Simulation summary

Crystal & Symmetry & Theory & Result \\
\hline
Mg$_2$PdAu & P4/mmm & r2SCAN & resistivity × MFP, worst axis 9.77 ×10⁻¹⁶ Ω m² \\
Ba2Hg3Sn & Cm & r2SCAN & resistivity × MFP, worst axis 62.8 ×10⁻¹⁶ Ω m² \\
Zr$_2$NiSi$_2$ & C2/m & r2SCAN & resistivity × MFP, worst axis 22.0 ×10⁻¹⁶ Ω m² \\
CuAu$_2$ & I4/mmm & r2SCAN & resistivity × MFP, worst axis 9.31 ×10⁻¹⁶ Ω m² \\
CaAg$_{12}$ & I4/mmm & r2SCAN & resistivity × MFP, worst axis 12.6 ×10⁻¹⁶ Ω m² \\
CaZn$_{11}$ & I4$_1$/amd & r2SCAN & resistivity × MFP, worst axis 26.8 ×10⁻¹⁶ Ω m² \\
Mn$_2$Ir & Pnma & r2SCAN & resistivity × MFP, worst axis 26.7 ×10⁻¹⁶ Ω m² \\
BaLa$_5$In$_6$ & P2/m & r2SCAN & resistivity × MFP, worst axis 37.0 ×10⁻¹⁶ Ω m² \\
Ti11Co4Pt9 & P2/m & r2SCAN & resistivity × MFP, worst axis 34.3 ×10⁻¹⁶ Ω m²; spin polarization of the current -1 % \\
Ru$_5$Pt & Amm2 & r2SCAN & resistivity × MFP, worst axis 12.5 ×10⁻¹⁶ Ω m² \\
TiVSe4 & P2/m & r²SCAN+rVV10 & resistivity × MFP, worst axis 152 ×10⁻¹⁶ Ω m²; spin polarization of the current -8 % \\
BaAu$_2$As$_2$ & C2/m & r2SCAN & resistivity × MFP, worst axis 36.1 ×10⁻¹⁶ Ω m² \\
GdRuIrSi$_2$ & I$\bar{4}$m2 & r2SCAN & resistivity × MFP, worst axis 22.3 ×10⁻¹⁶ Ω m² \\
Ti$_2$CoGa$_3$ & P6$_3$/mmc & r2SCAN & resistivity × MFP, worst axis 24.8 ×10⁻¹⁶ Ω m²; spin polarization of the current 29 % \\
La$_8$Ti & I4/mmm & r2SCAN & resistivity × MFP, worst axis 20.7 ×10⁻¹⁶ Ω m²; spin polarization of the current -10 % \\
Ti6PtZn5 & Cmmm & r2SCAN & resistivity × MFP, worst axis 20.4 ×10⁻¹⁶ Ω m² \\